Computed values

Cr2 Ge1 Si1 Te6 (R3), ultrathin sheet, 2L
functional: r2SCAN+rVV10
net moment: 0.6 μB/atom

chalcopyrite CuAlSe2 (I-42d), (110) slab, film thickness 10.0 Å
functional: DFT-LDA
remark: doubtful: it includes the strain energy of another functional's geometry
surface energy: 0.6 J/m2

Cd2 Te3 Zn1 (I-4m2), point defect Te(Zn)^×, 30-atom simulation cell
functional: DFT (PBEsol)
mean outward shift of the defect site's first shell of neighbours: 0.327 Å
largest shift of a host atom: 0.495 Å

Ga3AlP3As (R3m), (11-20) surface, 7.8 Å film
functional: DFT (PBEsol)
mean distance to the nearest neighbour: 2.347 Å
distance between the film's outermost nuclei: 6.632 Å
shortest distance between two atoms: 2.319 Å